First-principles data

At the HSE06 ΔSCF on r²SCAN geometries level, the Y-vacancy pair (Y_Zr–V_O) in zircon-type ZrSiO4 (charge -1, atom: Y with 7 O at 2.23 to 2.39 Å, part of the defect) (remark: such values missed their lab check, which had only other elements) shows an Y 3d BE shift referenced to the yttrium-on-zirconium defect with charge -1 of 0.12 eV. According to PBEsol ΔSCF on r²SCAN geometries, Si on Hf's site next to Y on Hf's site in monoclinic HfO2 (P21/c) (charge -1, atom: Y with 7 O at 2.13 to 2.38 Å, part of the defect) (remark: such values missed their lab check, which had only other elements) has an Y 3d BE shift referenced to the yttrium-on-hafnium defect with charge -1 of 0.41 eV. According to r²SCAN ΔSCF, the F-Y pair (F_O–Y_Hf) in hafnon (hafnium silicate) (charge 0, atom: Y with 7 O at 2.15 to 2.39 Å and 1 F at 2.32 Å, part of the defect) (remark: such values missed their lab check, which had only other elements) has an Y 3d BE shift referenced to the yttrium-on-hafnium defect with charge -1 of 0.63 eV, an initial-state component of the Y 3d XPS chemical shift, referenced to yttrium substituting for hafnium in the -1 charge state of 0.63 eV and an Y 3d XPS shift due to final-state effects (referenced to yttrium substituting for hafnium in the -1 charge state) of 0.00 eV. At the r²SCAN ΔSCF level, Sr on Hf's site next to Y on Zr's site in HfZrO4 (Pc) (polar orthorhombic phase, Hf and Zr in alternate (001) planes, charge -1, atom: Y with 8 O at 2.11 to 3.06 Å, part of the defect) (remark: such values missed their lab check, which had only other elements) shows an Y 3d BE shift referenced to the yttrium-on-hafnium defect with charge -1 of 0.14 eV, an initial-state component of the Y 3d XPS chemical shift, referenced to yttrium substituting for hafnium in the -1 charge state of 0.16 eV and an Y 3d XPS shift due to final-state effects (referenced to yttrium substituting for hafnium in the -1 charge state) of -0.02 eV. According to PBEsol ΔSCF on r²SCAN geometries, the F-Y pair (F_O–Y_Ge) in alpha-quartz germania (charge -2, atom: Y with 4 O at 2.11 to 3.01 Å and 1 F at 2.23 Å, part of the defect) (remark: such values missed their lab check, which had only other elements) has an Y 3d BE shift referenced to the yttrium-on-germanium defect with charge -1 of -0.31 eV.